Simulation summary

* amorphous oxide with a metal composition of In:Ga:Zn = 2:1:1, Zn atom (bonded to 4 O at 1.89 to 2.05 Å), non-defective cell, melt-quench realization 7: r2SCAN with semicore states (remark: such values missed their lab check; a learned potential made the glass) C_Q (e²qQ/h) of ⁶⁷Zn 24.4 MHz